Calculated properties

the gas-phase dissociation PtCl2(CO)⁺ → PtCl(CO)⁺ + Cl by ωB97M-V//ωB97X-D3(BJ) (remark: not checked against measurements) -> 0 K dissociation energy 2.41 eV
(211)-oriented Al2Cu surface in I4/mcm, no. 140, outer planes as cut: Cu/Cu/Al/Al at depths of 0.0/1.2/1.4/1.7 Å, axes: 6.0 × 6.0 × 4.9 Å by optB88-vdW//rev-vdW-DF2 (remark: not checked against measurements) -> electron work function 4.31 eV
otherwise bare Si(001)-2×1, band of the bend of GeH bonded to Ge and two Si (4 modes per cell) at the reacting site before the step H* + H* → H2(g) (at the two atoms of one dimer (Ge-H and Ge-H)), 2.4 nm² supercell by GGA-PBEsol (remark: not checked against measurements) -> out-of-plane IR intensity per cell 0.1 km/mol
the gas-phase reaction Ta(tBu)F4 → TaHF4 + Me2C=CH2 by r²SCAN-D4//PBE0-D3(BJ) (remark: not checked against measurements) -> one-step enthalpic barrier at 298 K 128.1 kJ mol⁻¹
melt-quenched amorphous InGaZnO4 (quench rate 270 K/ps), O atom (bonded to 2 In and 2 Zn; 3.86 Å from the defect) at interstitial H (charge -1; as H on metal; nearest metals In at 1.8 Å, In at 2.8 Å, Zn at 3.1 Å, Ga at 3.1 Å and Zn at 3.3 Å) by r²SCAN (remark: not checked against measurements; a learned potential made the glass; usually not the lowest form at this charge; without the cell's charged background, about 0.2 eV higher per unit of positive charge; with the core hole its sign may differ) -> O 1s BE shift (initial state only) vs. mean O BE of the defect-free film -0.12 eV, initial-state O 1s core-level binding energy shift relative to the same atom in the defect-free structure 0.14 eV
H interstitial near the amorphous HfO2/amorphous Al2O3 interface, site in a-Al2O3 at 4.6 Å from interface no. 2, bound to 1 O in the +1 state and to 2 Al in the -1 state by HSE (remark: one site in one model; this method missed its lab check) -> (+1/-1) charge transition level above the VBM of amorphous HfO2 3.75 eV, trap depth below the conduction band of amorphous HfO2, +1/-1 transition 1.80 eV, (+1/-1) charge transition level above the VBM of amorphous Al2O3 3.69 eV, trap depth below the conduction band of amorphous Al2O3, +1/-1 transition 1.75 eV
amorphous Ga2O3, O atom (bonded to 3 Ga at 1.83 to 1.98 Å) (the lower in coupling of 2 such), defect-free, quenched sample 1 by HSE06 on r²SCAN geometries (remark: such values missed their lab check; a learned potential made the glass) -> C_Q(¹⁷O) 5.65 MHz
α-quartz SiO2(0001) slab at a geminal hydroxyl coverage of 9.7 OH/nm², etch step (*O)SiF3 + PF5(g) → *OPF4 + SiF4(g) (PF5 breaking the last Si-O back bond; once the site has reacted with 1 HF), 1.44 nm² supercell by RPBE//r²SCAN+rVV10 (remark: not checked against measurements; other bonds change too) -> ΔE (separated reactants → separated products) 0.04 eV, reaction energy before product desorption (relative to isolated reactants) 3.74 eV
gas-phase reaction Ti(NMe2)3(OSiH3) → Ti(NMe2)2(OSiH3) + NMe2 by a collision-limit estimate on PBE0-D3(BJ) (remark: not checked against measurements) -> log₁₀ of the upper-bound high-pressure-limit rate coefficient in s⁻¹ at 200 °C -13.9, log₁₀ of the upper-bound high-pressure-limit rate coefficient in s⁻¹ at 300 °C -7.9, log₁₀ of the upper-bound high-pressure-limit rate coefficient in s⁻¹ at 400 °C -3.7
gaseous BMeF, name: fluoro(methyl)boron by ωB97M-V without VV10//ωB97X-D3(BJ) (remark: not checked against measurements) -> mean electronic polarisability at zero frequency 4.97 Å³
amorphous In-Ga-Zn oxide (In:Ga:Zn = 1:3:2), O atom (bonded to 1 In, 1 Ga and 2 Zn; 2.75 Å from the defect) at interstitial H (charge -1; as a hydroxyl; nearest metals Zn at 2.4 Å, Zn at 2.5 Å, Zn at 2.8 Å, In at 2.9 Å and Ga at 2.9 Å) by r²SCAN (remark: not checked against measurements; a learned potential made the glass; metals trap two of the electrons, and in HSE06 such forms are almost never as stable as charge +1; without the cell's charged background, about 0.2 eV higher per unit of positive charge; with the core hole its sign may differ) -> O 1s BE shift (initial state only) vs. mean O BE of the defect-free film -0.10 eV, initial-state O 1s core-level binding energy shift relative to the same atom in the defect-free structure 0.09 eV
the reaction Si3H8* → SiH3SiHSiH3* + H* on Si-terminated NbSi2(10-12) by harmonic transition-state theory on rev-vdW-DF2 (remark: this method missed its lab check on barriers; it probably has a faster way to split) -> log₁₀ of the forward rate constant kf (s⁻¹) at 200 °C 11.2, log₁₀ of the forward rate constant kf (s⁻¹) at 300 °C 11.6, log₁₀ of the forward rate constant kf (s⁻¹) at 400 °C 11.8, log₁₀(k_−1/s⁻¹), reverse step, per site with θ = 1 for each reacting adsorbate, T = 300 °C 4.4, base-10 logarithm of the reactive sticking coefficient at 300 °C 0.0
Ni in place of one Pd atom in the top plane of the Pd(100) surface by r²SCAN+rVV10 on rescaled rev-vdW-DF2 geometries (remark: the same calculation in rev-vdW-DF2 missed its lab check on pure metals; magnetic, but relaxed without spin; reference state: magnetic, but relaxed without spin) -> E_seg (vs. equivalent site 3.9 Å deep, negative when this site is preferred) 0.24 eV
the transition state of the gas-phase ligand exchange Si(CH3)3(N(CH3)2) + BH3 → SiH(CH3)3 + BH2N(CH3)2, singlet path by ωB97X-D3(BJ) -> length of the breaking Si–N bond 2.45 angstrom, Mayer bond order (MBO) of the Si–N bond being broken 0.21, length of the breaking B–H bond 1.35 angstrom, Mayer bond order (MBO) of the B–H bond being broken 0.42, Si···H separation in the nascent bond 1.59 angstrom, Mayer bond order of the developing silicon–hydrogen bond 0.51
elementary step MoCl* → Mo* + Cl* on Mo(110) in the presence of 14.3 preadsorbed Si* per nm², 1.12 nm² surface supercell by optB88-vdW//rev-vdW-DF2 (remark: this method puts whole depositions too far uphill; the surface itself rearranges) -> reaction energy for separately adsorbed reactants and products 0.12 eV
O2 on Si-terminated MnP-type RhSi(011), axes b < a < c by detailed balance with unit sticking on optB88-vdW//rev-vdW-DF2 (remark: the same calculation in rev-vdW-DF2 missed its lab check on binding energies) -> log10 k_des (s⁻¹) at 200 °C -8.6, log10 k_des (s⁻¹) at 300 °C -4.3, log10 k_des (s⁻¹) at 400 °C -1.3